DFT results

LDA run on TaFe [Pm-3m] finished: magnetic moment = 0.41 μB per atom
WC run on Co4Ni3Cu3 [P3m1] finished: density of states N(E) averaged over approximately E_F ± 0.4 eV = 0.980 states/eV per atom, spin polarization near E_F = -59.14 %, largest local magnetic moment (spin contribution) = 1.662 μB
r2SCAN+rVV10 run on gamma-InSe [R3m], In-site Au (site 2 of 2), substitution level 1/14 finished: ΔE_sub = 2.17 eV
SCAN+rVV10 run on Rb2KTcO4 [I-4] finished: electron effective mass = 1.68 mₑ
r2SCAN run on TiW7 [Im-3m], neutral vacancy on the W sublattice (next to 2 Ti and 6 W), supercell of 32 atoms, under tungsten-rich conditions finished: formation energy = 4.03 eV
r2SCAN run on Ti2HfNb2C5 [R3m], neutral Hf vacancy, 40-atom cell (remark: doubtful: the cell's symmetry or starting geometry may have kept it from a lower structure) finished: average outward breathing displacement of the defect's nearest neighbours = 0.069 angstrom, maximum change in position of a host atom = 0.075 angstrom
HSE12s run on Hf2ZrCo3 [P4/mmm], (110) slab, 8.8-Å-thick slab finished: calculated E_gap = 0.00 eV
HSE06 run on CoPt5 [Cmmm], (010) surface, 5.8 Å film (remark: doubtful) finished: spin polarization near E_F = -11.23 %
PBEsol run on LaCoPO [P4/nmm], (100) surface, 3.9 Å film finished: average distance from each atom to its closest neighbor = 2.166 angstrom, z_max − z_min of the slab's atomic positions = 2.694 angstrom, minimum atomic pair distance r_min = 2.077 angstrom
PBEsol run on HfTi2C [Cmmm], (100) surface, 6.9 Å film finished: density of states N(E) averaged over approximately E_F ± 0.2 eV = 1.112 states/eV per atom
PBEsol run on Ge3Si2C [P3m1], (11-20) slab, 3.7-Å-thick slab finished: average distance from each atom to its closest neighbor = 2.099 angstrom, z_max − z_min of the slab's atomic positions = 2.950 angstrom, minimum atomic pair distance r_min = 1.866 angstrom
PBEsol run on Ti3MoCo2SiGe2 [Pm] (remark: doubtful: the cell and its end members may not have kept one structure) finished: mixing energy relative to Ti3MoCo2Si3 and Ti3MoCo2Ge3 in the Amm2 structure = 12.72 meV atom⁻¹
EAM (force field) run on Ti3Mo3Al2 [R32], (10-10) slab, 10.2-Å-thick slab finished: surface energy σ = 1.41 J m⁻²
HSE06 run on LaAlSe3 [C2/m] finished: calculated largest gap near E_F = 1.975 eV, calculated energy of the lowest unoccupied state relative to the highest occupied state = 1.975 eV
HSE06 run on Mn5Co6Ge [Immm], neutral vacancy on the Mn sublattice (site 1 of 3), 24 atoms per supercell finished: density of states N(E) averaged over approximately E_F ± 0.4 eV = 0.275 states/eV per atom, spin polarization near E_F = -2.02 %, net spin magnetic moment per cell = 52.78 μB, largest local magnetic moment (spin contribution) = 3.675 μB
PBEsol run on Mn2Rh9Ni [P4/mmm] (remark: doubtful) finished: density of states N(E) averaged over approximately E_F ± 0.4 eV = 1.247 states/eV per atom, spin polarization near E_F = 27.33 %, largest local magnetic moment (spin contribution) = 2.553 μB
r2SCAN run on Ru3ZnSi2 [P4/mmm], (101) slab, 11.1-Å-thick slab finished: surface energy σ = 2.47 J m⁻²
HISS run on Y2SiSe [I4_1/amd], (110) slab, 8.1-Å-thick slab (remark: doubtful) finished: density of states N(E) averaged over approximately E_F ± 0.2 eV = 0.107 states/eV per atom
GAM run on Ti2Fe2Rh2GaAl [P-4m2], neutral Ti antisite on the Fe site, 32 atoms per supercell (remark: doubtful: the moment doesn't fit the electron count, so bands are partly filled on this k-mesh) finished: net spin magnetic moment per cell = 2.222 μB, largest local magnetic moment (spin contribution) = 0.862 μB
PBEsol run on GaBP2 [P3m1], neutral vacancy on the Ga sublattice (site 2 of 2), 32 atoms per supercell (remark: doubtful: the moment doesn't fit the electron count, so bands are partly filled on this k-mesh) finished: calculated energy of the lowest unoccupied state relative to the highest occupied state = 0.000 eV
LDA run on MgAgSe2O6 [C2/m] finished: density of states N(E) averaged over approximately E_F ± 0.4 eV = 0.213 states/eV per atom
PBEsol+DMFT run on Pt2NiCu5 [R3m] finished: largest persistent d-electron local moment in the paramagnet = 0.480 μB, maximum short-time (τ = 0) d-shell moment = 1.047 μB, effective mass enhancement = 1.725
HSE06 run on Ag4ZnIn2 [C2/m], (100) surface, 5.8 Å film (remark: doubtful: it includes the strain energy of another functional's geometry) finished: surface energy σ = 0.66 J m⁻²
optB88-vdW run on LuOBr [R-3m] (remark: doubtful: the cell isn't fully relaxed) finished: harmonic mean of the directional hole effective masses = 1.690 mₑ
PBEsol run on Sr3BiO6 [R-3], Bi-site Sn, substitution level 1/4 finished: ΔE_sub = -0.38 eV
r2SCAN run on Ni2Au2In [C2/c], Au-site Hg (next to 2 Au, 2 In and 6 Ni), substitution level 1/12 finished: density of states N(E) averaged over approximately E_F ± 0.4 eV = 0.601 states/eV per atom
PBEsol run on PdAu3In2 [C2/m], Au-site Li (next to 8 Au, 3 In and 1 Pd), substitution level 1/18 finished: density of states N(E) averaged over approximately E_F ± 0.4 eV = 0.311 states/eV per atom
r2SCAN run on Sc5Zn4Al [P4/mmm], (101) slab, 6.5-Å-thick slab finished: E_vac − E_F = 3.56 eV
r2SCAN run on Sc6PtBi2 [P31m], neutral Pt-on-Bi antisite, 27-atom cell finished: density of states N(E) averaged over approximately E_F ± 0.4 eV = 1.041 states/eV per atom
PBEsol run on CdZn4Se4Te [Imm2], (010) slab, 8.2-Å-thick slab finished: EA = 3.91 eV
HSE06 run on In3As2Sb [Pmm2] finished: calculated energy of the lowest unoccupied state relative to the highest occupied state = 0.084 eV
SG4 run on BaCo2Ga9 [P6/mmm], neutral Ga vacancy (2-fold site), 24-atom cell finished: density of states N(E) averaged over approximately E_F ± 0.4 eV = 0.427 states/eV per atom